Calculations on InB3N4 (space group P-43m) with SCAN yield an average volume per atom of 8.0 Å3/atom.
Calculations on HgCu2GeS2Te2 (space group C2) (-1% biaxial strain in the (010) plane) with PET-OMat-S (machine-learned potential) yield an average volume per atom of 24.4 Å3/atom.